First-principles data

[r²SCAN molecular dynamics] hydroxylated monoclinic HfO2(001), with 7.6 bridging OH per nm², then modified (added HCl: 5.7 per nm²), recoil ejection of H2O from the surface, individual trajectory after a 1.915 eV surface-normal kick toward the vacuum on H2O as a whole, linked to the slab by 1 O–Hf bond, its O located 1.14 Å below the uppermost atom, 1.06 nm² cell at 0 K (remark: may be off, as the trajectory didn't conserve energy well): F_restoring on H2O at t = 11.8 fs = 1.22 eV/Å, F_restoring on H2O at t = 26.8 fs = 0.81 eV/Å, F_restoring on H2O at t = 43.3 fs = 0.43 eV/Å, F_restoring on H2O at t = 64.3 fs = 0.30 eV/Å, F_restoring on H2O at t = 89.8 fs = 0.22 eV/Å